InGaAl₄P₆ (P3m1) by GW (G₀W₀@r2SCAN) => calculated direct band gap 2.331 eV
VNb (Fd-3m) by MACE-MPA-0 (machine-learned potential) => formation enthalpy 0.10 eV per atom
TiIr2Au (P4/mmm) by GGA-PBEsol => room-temperature resistivity 19.7 μΩ cm
IrSb (P6₃/mmc), uniaxially strained by +3.6% along [1-100], zero transverse strain by GGA-PBEsol => electronic density of states near the Fermi level (within about 0.2 eV) 0.526 states/eV per atom, average electron speed at the Fermi level 6.909 10⁵ m/s, total energy per atom referenced to zero strain 17.88 meV per atom, σ (uniaxial, tension positive) 7.979 GPa